First-principles data

formula	space group	case	theory	remark	K (= Z*_w·ρ, j ∥ jump direction, negative along the electron flow) [μΩ·cm]
cubic elemental tantalum (Ta)	No. 229	migration of a substitutional Mg impurity atom into a neighboring V_Ta, 2.86 Å jump with fractional vector 0.5, 0.5, 0.5	r²SCAN + a wind-force scattering model	this method missed its lab check; its sign is often wrong in transition metals	50